[harmonic transition-state theory on r²SCAN+rVV10//rev-vdW-DF2] elementary step ScBr₃* + AlI₂* → AlBrI₂* + ScBr₂* on Al/Sc-terminated Al₃Sc(111) (remark: the same calculation in rev-vdW-DF2 missed its lab check on barriers; the barrier may be too low, as DFT didn't follow the whole path): 200 °C forward rate constant per site at unit coverages, log10(k/s⁻¹) = 5.2, 300 °C forward rate constant per site at unit coverages, log10(k/s⁻¹) = 6.7, 400 °C forward rate constant per site at unit coverages, log10(k/s⁻¹) = 7.7, log10 of the reverse rate constant in s⁻¹ at 300 °C, per site at unit coverages = 13.1